Simulation summary

r2SCAN predicts that BaP2O5F2 (C2) has a crystal density of 3.75 g/cc, a decomposition energy ΔE_d (compound minus competing phases) of 19 meV per atom and an atomisation energy per atom of 5.30 eV per atom.

r2SCAN gives ScZnGa2 (P4/mmm) a crystal density of 6.29 g/cc, a decomposition energy ΔE_d (compound minus competing phases) of 0 meV per atom, an atomisation energy per atom of 3.30 eV per atom and a total density of states (TDOS) at E_F of 0.27 per eV per atom.

r2SCAN+rVV10 gives ZnIn2Ga2O7 (P63/mmc) a crystal density of 6.37 g/cc, a decomposition energy ΔE_d (compound minus competing phases) of 178 meV per atom, an atomisation energy per atom of 4.57 eV per atom and a total density of states (TDOS) at E_F of 0.09 per eV per atom.

r2SCAN+rVV10 gives Ba2BeSi3 (Imm2) a crystal density of 4.19 g/cc, a decomposition energy ΔE_d (compound minus competing phases) of 13 meV per atom, an atomisation energy per atom of 4.23 eV per atom and a total density of states (TDOS) at E_F of 0.31 per eV per atom.

r2SCAN+rVV10 gives Rb2ZrS2F2 (C2/m) a crystal density of 3.77 g/cc, a decomposition energy ΔE_d (compound minus competing phases) of -40 meV per atom and an atomisation energy per atom of 4.85 eV per atom.

r2SCAN gives Na2ZnNiO4 (P2/c) a crystal density of 4.85 g/cc, a decomposition energy ΔE_d (compound minus competing phases) of -21 meV per atom and an atomisation energy per atom of 3.92 eV per atom.

r2SCAN+rVV10 gives Cs3Sc3Zr2S10 (Cm) a crystal density of 3.45 g/cc, a decomposition energy ΔE_d (compound minus competing phases) of -22 meV per atom and an atomisation energy per atom of 5.22 eV per atom.

r2SCAN gives PbCl2-type BaBrCl (Pnma) a crystal density of 4.43 g/cc, a decomposition energy ΔE_d (compound minus competing phases) of -18 meV per atom and an atomisation energy per atom of 4.34 eV per atom. In the lab, BaBrCl (Pnma) shows a density of 4.5 g/cm³ (Eu-doped).

r2SCAN predicts that Li2Be3Ge (R-3m) has a crystal density of 2.71 g/cc, a decomposition energy ΔE_d (compound minus competing phases) of 214 meV per atom, an atomisation energy per atom of 3.06 eV per atom and a total density of states (TDOS) at E_F of 0.16 per eV per atom.

r2SCAN predicts that tetragonal SrCuO2 has a crystal density of 5.78 g/cc, a decomposition energy ΔE_d (compound minus competing phases) of 9 meV per atom and an atomisation energy per atom of 4.77 eV per atom. When SrCuO2 (Cmcm) is measured, the density is 5.32 g/cm³ (single crystal, X-ray density).

vdW-DF3-opt2 predicts that GaSCl (Pmn21) has a crystal density of 3.24 g/cc.

r2SCAN gives ScMg2Ga2Al5 (Cmmm) a crystal density of 3.48 g/cc, a decomposition energy ΔE_d (compound minus competing phases) of 65 meV per atom, an atomisation energy per atom of 3.31 eV per atom and a total density of states (TDOS) at E_F of 0.38 per eV per atom.

r2SCAN gives LuTcB4 (P6/mmm) a crystal density of 9.05 g/cc, a decomposition energy ΔE_d (compound minus competing phases) of 227 meV per atom, an atomisation energy per atom of 6.34 eV per atom and a total density of states (TDOS) at E_F of 0.37 per eV per atom.

r2SCAN predicts that Al (P-3m1) has a crystal density of 2.79 g/cc, a decomposition energy ΔE_d (compound minus competing phases) of 15 meV per atom and a total density of states (TDOS) at E_F of 0.37 per eV per atom. In experiments on Al (Fm-3m), the density is 2.7 g/cm³ (cast).

r2SCAN gives Li2ScBe3Si3 (P-6m2) a crystal density of 2.35 g/cc, a decomposition energy ΔE_d (compound minus competing phases) of 103 meV per atom, an atomisation energy per atom of 3.83 eV per atom and a total density of states (TDOS) at E_F of 0.33 per eV per atom.

r2SCAN gives TiGeSb (P4/nmm) a crystal density of 7.13 g/cc, a decomposition energy ΔE_d (compound minus competing phases) of -3 meV per atom, an atomisation energy per atom of 4.15 eV per atom and a total density of states (TDOS) at E_F of 0.41 per eV per atom.